Calculated properties

DFT (r2SCAN) run on CsBrF6 (space group No. 166) (remark: doubtful) finished: electron effective mass = 1.94 m_e
BEEF-vdW run on ZrHfSnS6 (space group No. 156) finished: electron effective mass = 0.64 m_e
AM05 run on CuAg3Hg2Si2S8 (space group No. 1), at 0.5 GPa finished: electron effective mass = 0.18 m_e
rVV10 run on CClAs (space group No. 107), at 1.5 GPa finished: electron effective mass = 0.82 m_e
TASK run on LaNi2TaO6 (space group No. 146) finished: electron effective mass = 3.52 m_e
hybrid DFT (HSE06) run on NiAs-type MgTe (space group P63/mmc), +4.5% biaxial strain in the (0001) plane finished: electron effective mass = 0.27 m_e
r²SCAN+rVV10 run on InGaAl5P7 (space group No. 160), -1% biaxial strain in the (0001) plane finished: electron effective mass = 0.33 m_e
PBEsol+U run on Ca3HfTiO7 (space group No. 107) finished: electron effective mass = 0.74 m_e
DFT (LDA) run on wurtzite ZnO (space group P63mc), +2.25% shear strain between [11-20] and [1-100] finished: electron effective mass = 0.15 m_e [measured: unstrained ZnO (hexagonal (C6v), P63mc): electron mass = 0.28 m_e (single crystal)]
DFT (PBEsol) run on TiSSe (space group I212121) finished: electron effective mass = 1.32 m_e
r²SCAN+D3(BJ) run on PdTe2Br6 (space group No. 2) finished: electron effective mass = 0.78 m_e
DFT (LDA) run on InAl5P6 (space group C222), -0.75% biaxial strain in the (001) plane finished: electron effective mass = 0.33 m_e
vdW-DF2 run on C16H4Br4N4 (space group P-1) (remark: doubtful) finished: electron effective mass = 3.42 m_e
r²SCAN+D3(BJ)-ATM run on Y3Sc3Al2N8 (space group No. 160) finished: electron effective mass = 0.30 m_e
rev-vdW-DF2 run on N (space group No. 15) finished: electron effective mass = 2.17 m_e
r²SCAN+D3(BJ) run on Ga4Se3S (space group P63mc), +2.4% uniaxial strain along [1-100], other dimensions held finished: electron effective mass = 0.17 m_e